Calculated properties

Q: What does binary-encounter-Bethe (BEB) theory on G0W0 levels//ωB97X-D3(BJ) give for gaseous TaCl4(NH2) (name: amidotetrachlorotantalum) (remark: not checked against measurements)?
A: The peak electron-impact total ionization cross section (TICS) is 20.7 Å² and the electron ionization (EI) cross-section peak energy is 70 eV.

Q: What does binary-encounter-Bethe (BEB) theory on G0W0 levels//ωB97X-D3(BJ) give for gaseous BiOCl (name: chlorooxobismuth) (remark: this method missed its lab check)?
A: The peak electron-impact total ionization cross section (TICS) is 9.87 Å².

Q: What does binary-encounter-Bethe (BEB) theory on Hartree-Fock orbitals with an ωB97M-V threshold give for gaseous Fe(C6H6)(C4H6) (name: (benzene)(butadiene)iron) (remark: not checked against measurements; its ionization threshold is unsure)?
A: The peak electron-impact total ionization cross section (TICS) is 27.4 Å² and the electron ionization (EI) cross-section peak energy is 78 eV.

Task: estimate the binary-encounter-Bethe (BEB) theory on G0W0 levels//ωB97X-D3(BJ) result for gaseous IrBr(CO) (name: bromo(carbonyl)iridium) (remark: not checked against measurements).
Answer: peak electron-impact total ionization cross section (TICS) 13.7 Å² and electron ionization (EI) cross-section peak energy 71 eV

Task: estimate the binary-encounter-Bethe (BEB) theory on G0W0 levels//ωB97X-D3(BJ) result for gaseous LaCp (name: (cyclopentadienyl)lanthanum) (remark: not checked against measurements; a ground state's spin is unsure; spin-contaminated).
Answer: peak electron-impact total ionization cross section (TICS) 21.1 Å² and electron ionization (EI) cross-section peak energy 56 eV

Q: What does binary-encounter-Bethe (BEB) theory on Hartree-Fock orbitals with an ωB97M-V threshold give for gaseous NbCl5(NHMe2) (name: pentachloro(dimethylamine)niobium) (remark: not checked against measurements)?
A: The peak electron-impact total ionization cross section (TICS) is 26.0 Å² and the electron ionization (EI) cross-section peak energy is 74 eV.

Q: What does binary-encounter-Bethe (BEB) theory on G0W0 levels//ωB97X-D3(BJ) give for gaseous GeH3I (name: iodogermane) (remark: this method missed its lab check)?
A: The peak electron-impact total ionization cross section (TICS) is 10.5 Å².

Q: What does binary-encounter-Bethe (BEB) theory on Hartree-Fock orbitals with an ωB97M-V threshold give for gaseous Bi(OH)2 (name: dihydroxobismuth) (remark: this method missed its lab check)?
A: The peak electron-impact total ionization cross section (TICS) is 7.74 Å².